Simulation summary

Q: What does RPA@r²SCAN give for TaNbP2 (space group Pm)?
A: The mixing energy relative to TaP and NbP in the Cmcm structure is -0.690 meV atom⁻¹.